We ran r2SCAN meta-GGA on the iron interstitial (Fe_i) in zinc-blende GaAs (space group No. 216) and found that its distance from the Fe atom to its nearest neighbour, As (charge +2) is 2.46 Å, its distance from the Fe atom to its nearest neighbour, Ga (charge +1) is 2.52 Å and its distance from the Fe atom to its nearest neighbour, Ga (charge 0) is 2.46 Å.

When Fe on B's site in cubic BAs (space group F-43m) is calculated with HSE06 hybrid DFT, the distance from the Fe atom to its nearest neighbour, As (charge +1) is 2.30 Å, the displacement of the Fe atom from the lattice site (charge +1) is 0.06 Å, the distance from the Fe atom to its nearest neighbour, As (charge 0) is 2.25 Å, the displacement of the Fe atom from the lattice site (charge 0) is 0.04 Å, the distance from the Fe atom to its nearest neighbour, As (charge -1) is 2.25 Å and the displacement of the Fe atom from the lattice site (charge -1) is 0.03 Å.

We ran HSE06 hybrid DFT on Fe on Al's site in zinc-blende AlAs (space group F-43m) and found that its distance from the Fe atom to its nearest neighbour, As (charge 0) is 2.45 Å, its displacement of the Fe atom from the lattice site (charge 0) is 0.02 Å, its distance from the Fe atom to its nearest neighbour, As (charge -1) is 2.46 Å and its displacement of the Fe atom from the lattice site (charge -1) is 0.03 Å.